Calculated properties

YAl2GaN4 in I4/mmm | MACE-MPA-0 (machine-learned potential) (remark: without LO-TO splitting) | top optical phonon 717 cm-1